monoclinic Cs3Cu8Se6 (C2/m, No. 12), +1% equibiaxial strain in (001), other strain components zero by PET-OMat-S (machine-learned potential) -> ΔE vs. the undeformed cell 1.223 meV atom⁻¹, average of the two in-plane principal stresses (tension taken as positive) 0.844 GPa
rhombohedral Al2AsP (R3m, No. 160), biaxially strained by +1% in the (0001) plane by GFN1-xTB (tight binding) -> ΔE vs. the undeformed cell 1.901 meV atom⁻¹, average of the two in-plane principal stresses (tension taken as positive) 1.394 GPa
trigonal CaO8Sc2Si2 (P-3c1, No. 165), biaxially strained by -2.4% in the (0001) plane by PET-OMat-S (machine-learned potential) -> ΔE vs. the undeformed cell 6.537 meV atom⁻¹, average of the two in-plane principal stresses (tension taken as positive) -2.940 GPa
orthorhombic Al2Co6Fe3In (Immm, No. 71), biaxially strained by -1.2% in the (001) plane by MACE-MPA-0 (machine-learned potential) -> ΔE vs. the undeformed cell 4.546 meV atom⁻¹, average of the two in-plane principal stresses (tension taken as positive) -5.118 GPa